{"formula": "scandium aluminum nitride ScAl5N6", "sg": "C2/m, monoclinic", "xc": "DFT-PBEsol", "volume [Å³ per atom]": 8.8}
{"formula": "AlAs2Ga2P", "sg": "Pm, monoclinic", "case": "biaxially strained by -1% in the (001) plane", "xc": "HSE06@PBE", "computed band gap [eV]": 1.80}
{"formula": "BrClNa2O6", "sg": "Cm, monoclinic", "xc": "DFT-PBE", "energy of formation [eV per atom]": -0.64}
{"formula": "Ge3N8Si3", "sg": "P3, trigonal", "case": "biaxially strained by +1% in the (11-20) plane", "xc": "DFT-PBEsol", "remark": "doubtful", "energy relative to the unstrained cell [meV/atom]": 2.450}
{"formula": "thallium copper oxide TlCuO", "sg": "P4_322, tetragonal", "xc": "DFT-PBEsol", "elastic constant C44 [GPa]": 4.06}
{"formula": "RuNiAg2", "sg": "P4/mmm", "xc": "PET-OMat-S (machine-learned potential)", "elastic constant C44 [GPa]": 63.63, "Poisson's ratio (Hill average)": 0.363, "longitudinal speed of sound in a polycrystal [km/s]": 4.221, "transverse speed of sound in a polycrystal [km/s]": 1.956, "elastic Debye temperature [K]": 266.2}
{"formula": "lead titanium antimonide PbTiSb2", "sg": "R3m, rhombohedral", "case": "uniaxial [0001] strain of -2.4%", "xc": "vdW-DF-cx", "energy relative to the unstrained cell [meV/atom]": 0.637, "uniaxial stress, positive in tension [GPa]": -0.167}
{"formula": "double perovskite Ba2O6OsZn", "case": "external pressure of 3 GPa", "xc": "HSE03", "computed band gap [eV]": 0.00}
{"formula": "scandium indium oxide ScInO3", "sg": "R32, rhombohedral", "xc": "DFT-PBE", "mean electron mass [electron masses]": 0.36}
{"formula": "Sc2GaAlSe6", "sg": "Cm", "xc": "DFT-r2SCAN", "volume [Å³ per atom]": 23.6}
{"formula": "GeO4Sn", "sg": "P2_1/c, monoclinic", "case": "biaxially strained by -0.5% in the (001) plane", "xc": "revPBE+D3", "computed smallest direct gap [eV]": 0.628}
{"formula": "niobium titanium silicide NbTi3Si4", "sg": "Pmmm, orthorhombic", "case": "biaxially strained by -1.5% in the (100) plane", "xc": "DFT-PBE", "density of states within about 0.2 eV of the Fermi level [states/eV per atom]": 0.628, "energy relative to the unstrained cell [meV/atom]": 4.646, "mean in-plane stress, positive in tension [GPa]": -3.093}